Simulation summary

compound	space group	system	theory	remark	result
Hf9 Li2 Mg4 N14	P-3m1, #164	-	r2SCAN+rVV10	-	intermediate principal plasma energy normalized to the largest 1
Li3MgPd2Ge2	R-3m	-	r2SCAN	-	intermediate principal plasma energy normalized to the largest 1
Ba1 Ga1	Pm-3m, #221	-	r2SCAN	only rough, in a semimetal	intermediate principal plasma energy normalized to the largest 1
Ac5 K1 S6 Te6	Pmm2, #25	-	r2SCAN+rVV10	-	intermediate principal plasma energy normalized to the largest 1
LuHI	R-3m	-	r2SCAN+rVV10	only rough, in a semimetal	intermediate principal plasma energy normalized to the largest 1
Ba1 Cu1 Ge1	P63/mmc, #194	-	r2SCAN	-	intermediate principal plasma energy normalized to the largest 1
full-Heusler Li2CaSn	-	-	r2SCAN+rVV10	only rough, in a semimetal	intermediate principal plasma energy normalized to the largest 1
P1 Pd1 Sr1	P-6m2, #187	-	r2SCAN	-	intermediate principal plasma energy normalized to the largest 1
half-Heusler MgPtSb	F-43m, #216	-	r2SCAN	-	intermediate principal plasma energy normalized to the largest 1; a* − b* 40
Li2RuO3	C2/m	-	r2SCAN	only rough, in a semimetal	intermediate principal plasma energy normalized to the largest 0.84
Be2 Li1 O2	R-3m, #166	-	r2SCAN+rVV10	-	intermediate principal plasma energy normalized to the largest 1
cubic perovskite BaNbO3	-	-	r2SCAN	-	intermediate principal plasma energy normalized to the largest 1; a* − b* 35
Ga1 O1 Y1	Cmcm, #63	-	r2SCAN+rVV10	-	intermediate principal plasma energy normalized to the largest 0.96
N6 Th1	P63/m, #176	-	r2SCAN	-	intermediate principal plasma energy normalized to the largest 0.64
Y6B7F6	Amm2	-	r2SCAN+rVV10	-	intermediate principal plasma energy normalized to the largest 0.51
Hg1 Na1	Pm-3m, #221	-	r2SCAN	-	intermediate principal plasma energy normalized to the largest 1
α-Na2MgPb	-	wavelength: 250, thickness: 10	PBEsol	only rough, in a semimetal	intermediate principal plasma energy normalized to the largest 1
Ni1 O2 Y2	I4/mmm, #139	-	r2SCAN	only rough, in a semimetal	intermediate principal plasma energy normalized to the largest 1
Cu2 Li2 Na1 P2	P63mc, #186	-	r2SCAN	-	intermediate principal plasma energy normalized to the largest 1; a* − b* -5
BiSn2Te2	R-3m	-	r2SCAN	only rough, in a semimetal	intermediate principal plasma energy normalized to the largest 1
P16 Th12 Y3	Im-3m, #229	-	r2SCAN	-	intermediate principal plasma energy normalized to the largest 1
ScHfN2	P4/mmm	-	r2SCAN	-	intermediate principal plasma energy normalized to the largest 1
AlTi2O5	Cmcm	-	r2SCAN	-	intermediate principal plasma energy normalized to the largest 0.96; mean interband contribution to Im ε between 800 and 2500 nm 3.4; ⟨σ_abs⟩/V over the 700–1350 nm band for a small sphere in H₂O 10.0 μm² per μm³; ⟨σ_abs⟩/V over the 400–700 nm band for a small sphere in H₂O 0.5 μm² per μm³
SrAs	P-62m	wavelength: 633, thickness: 10	PBEsol	only rough, in a semimetal	intermediate principal plasma energy normalized to the largest 0.38